Calculated properties

Q: What does SG4 give for BaSrCdLaTe4 [Imma, no. 74] (Imma ordering, 100% unlike pairs) (remark: doubtful: it includes the strain energy of another functional's geometry)?
A: The ΔE vs. P2/m order is 9.183 meV atom⁻¹.

Q: What does PET-OMAD-S (machine-learned potential) give for ordered MgHf0.5Ti0.5N2 [P1, no. 1] (remark: doubtful: the cells may differ in a second way, such as a distortion that only some of them made, so their differences needn't come from the stated change)?
A: The ΔE vs. P2/m order is -4.193 meV atom⁻¹.